Simulation summary

LAK on r2SCAN geometries gives an O atom (bonded to 2 In and 2 Zn; 3.56 Å from the defect) at an O vacancy holding two H (charge 0; as two H on metals; the missing O was bonded to 1 In and 3 Zn; nearest metals Zn at 1.9 Å, Zn at 2.0 Å, In at 2.1 Å, Zn at 2.7 Å and Zn at 2.9 Å) in a-InZnO (In:Zn = 1:2) (remark: such values missed their lab check; a learned potential made the glass) an oxygen-17 quadrupolar coupling C_Q of -2.23 MHz.

LAK on r2SCAN geometries predicts that an O atom (neighbours Zn at 2.02 Å (which has 3 O), Zn at 2.11 Å (4 O), In at 2.20 Å (5 O), In at 2.22 Å (5 O); 3.0 Å from the defect) at an O vacancy holding one H (charge +1; as H on metal; the missing O was bonded to 4 Zn; nearest metals Zn at 1.9 Å, Zn at 2.0 Å, Zn at 2.2 Å, Zn at 2.3 Å and Zn at 2.7 Å) in a-InZnO (In:Zn = 1:5) (remark: such values missed their lab check; a learned potential made the glass) has an oxygen-17 quadrupolar coupling C_Q of 2.65 MHz and an EFG asymmetry parameter η of 0.53.

HSE06 on r2SCAN geometries gives an O atom (bonded to 3 Ga and 1 Zn; 2.72 Å from the defect) at an O vacancy holding two H (charge 0; as two H on metals; the missing O was bonded to 2 Ga and 1 Zn; nearest metals Ga at 1.7 Å, Zn at 2.6 Å, Ga at 2.6 Å, Ga at 3.1 Å and Ga at 3.1 Å) in amorphous multicomponent oxide with In, Ga and Zn cations in a mole ratio of 1:2:1 (remark: such values missed their lab check; a learned potential made the glass; includes a lasting rearrangement of the glass) an oxygen-17 quadrupolar coupling C_Q of 4.13 MHz.

HSE06 on r2SCAN geometries gives an O atom (bonded to 3 In and 1 Zn at 1.90 to 2.40 Å) in a-InZnO (In:Zn = 2:1) (no defects, quench #7) (remark: such values missed their lab check; a learned potential made the glass) an oxygen-17 quadrupolar coupling C_Q of 0.88 MHz.

r2SCAN gives an O atom (bonded to 3 Ga; 3.78 Å from the defect) at an O vacancy (charge +2; the missing O was bonded to 2 Ga and 1 Zn; nearest metals Ga at 2.1 Å, Ga at 2.5 Å, Zn at 2.6 Å, Ga at 2.9 Å and Ga at 3.3 Å) in a-GaZnO (Ga:Zn = 5:1) (remark: such values missed their lab check; a learned potential made the glass; includes a lasting rearrangement of the glass; the sign means little, as η is near 1) an oxygen-17 quadrupolar coupling C_Q of 4.20 MHz and an EFG asymmetry parameter η of 0.97.

r2SCAN gives an O atom (bonded to 1 In and 2 Ga; to 2 In and 1 Ga without the defect; 2.49 Å from the defect) at an O vacancy (charge +2; the missing O was bonded to 3 Ga; nearest metals Ga at 2.2 Å, Ga at 2.6 Å, Ga at 2.6 Å, Ga at 3.1 Å and Ga at 3.2 Å) in a-InGaO (In:Ga = 1:2) (remark: such values missed their lab check; a learned potential made the glass; includes a lasting rearrangement of the glass) an oxygen-17 quadrupolar coupling C_Q of 6.21 MHz and an EFG asymmetry parameter η of 0.45.

HSE06 on r2SCAN geometries predicts that an O atom (bonded to 1 In and 2 Ga; 3.45 Å from the defect) at interstitial H (charge -1; as a hydroxyl; nearest metals Zn at 2.5 Å, In at 2.5 Å, Zn at 2.5 Å, In at 2.6 Å and Zn at 2.6 Å) in amorphous InGaZnO4 quenched at 3 K/ps (remark: such values missed their lab check; a learned potential made the glass; it may ionize in a larger cell; metals trap two of the electrons, and in HSE06 such forms are almost never as stable as charge +1; includes a lasting rearrangement of the glass) has an oxygen-17 quadrupolar coupling C_Q of 5.19 MHz.

r2SCAN predicts that an O atom (bonded to 1 Ga and 3 Zn at 1.83 to 2.07 Å) in a-GaZnO (Ga:Zn = 1:5) (no defects, quench #3) (remark: such values missed their lab check; a learned potential made the glass) has an oxygen-17 quadrupolar coupling C_Q of -2.74 MHz and an EFG asymmetry parameter η of 0.43.

HSE06 on r2SCAN geometries predicts that an O atom (bonded to 1 In and 2 Ga; 3.01 Å from the defect) at an O vacancy (charge +2; the missing O was bonded to 4 In; nearest metals In at 2.2 Å, In at 2.4 Å, In at 2.6 Å, Ga at 2.7 Å and In at 2.8 Å) in amorphous multicomponent oxide with In, Ga and Zn cations in a mole ratio of 2:3:1 (remark: such values missed their lab check; a learned potential made the glass) has an oxygen-17 quadrupolar coupling C_Q of 5.81 MHz.

r2SCAN predicts that an O atom (bonded to 2 In and 1 Ga at 1.82 to 2.17 Å) in amorphous multicomponent oxide with In, Ga and Zn cations in a mole ratio of 3:2:1 (no defects, quench #4) (remark: such values missed their lab check; a learned potential made the glass) has an oxygen-17 quadrupolar coupling C_Q of 3.27 MHz and an EFG asymmetry parameter η of 0.81.

HSE06 on r2SCAN geometries gives an O atom (bonded to 1 Ga and 3 Zn; 3.80 Å from the defect) at an O vacancy (charge +2; the missing O was bonded to 1 Ga and 3 Zn; nearest metals Zn at 2.3 Å, Zn at 2.4 Å, Zn at 2.7 Å, Ga at 3.0 Å and Ga at 3.5 Å) in amorphous Ga-Zn oxide (Ga:Zn = 1:2) (remark: such values missed their lab check; a learned potential made the glass) an oxygen-17 quadrupolar coupling C_Q of 2.03 MHz.

HSE06 on r2SCAN geometries gives an O atom (bonded to 3 Ga; 3.20 Å from the defect) at interstitial H (charge -1; as H on metal; nearest metals Ga at 1.6 Å, Zn at 1.9 Å, Ga at 3.0 Å, Ga at 3.3 Å and Ga at 3.6 Å) in a-GaZnO (Ga:Zn = 2:1) (remark: such values missed their lab check; a learned potential made the glass; usually not the lowest form at this charge; includes a lasting rearrangement of the glass) an oxygen-17 quadrupolar coupling C_Q of 5.62 MHz.